When Sr3BiMn2Ti2O12 (No. 12) is calculated with r2SCAN+U, the dNN(Mn–O) is 1.88 Å, the dNN(Ti–O) is 1.92 Å, the dNN(Bi–O) is 2.55 Å and the dNN(Sr–O) is 2.67 Å.
We ran r²SCAN on Zr2TiAgO (No. 123) and found that its dNN(Ti–O) is 2.02 Å, its dNN(Zr–O) is 2.26 Å and its dNN(Zr–Ag) is 3.03 Å.